crystal & space group & functional & calculated VBM–CBM gap [eV] \\
\hline
Cd2ZnSSe2 & Cmc21 & GW (G₀W₀@r2SCAN) & 2.07 \\